When Al(N(CH3)2)2I adsorbed on Al/Cu-terminated θ-CuAl2(101) is calculated with rev-vdW-DF2 (remark: this method missed its lab check on binding energies), the G<sub>ads</sub> (harmonic), 10 Pa, 200 °C is -0.89 eV, the G<sub>ads</sub> (harmonic), 10 Pa, 300 °C is -0.57 eV and the G<sub>ads</sub> (harmonic), 10 Pa, 400 °C is -0.25 eV.